Calculated properties

DFT-r2SCAN predicts that an In atom (bonded to 5 O; 3.69 Å from the defect) at interstitial H (charge +1; as a hydroxyl; nearest metals Ga at 2.4 Å, Ga at 2.6 Å, Zn at 2.7 Å, Zn at 2.9 Å and In at 3.2 Å) in low-density amorphous InGaZnO₄ (4.75 g/cm³) (remark: such values missed their lab check, which had only other elements; a learned potential made the glass; the sign means little, as η is near 1) has a quadrupole coupling C_Q of ¹¹⁵In of -278 MHz and a field-gradient asymmetry η of 0.92.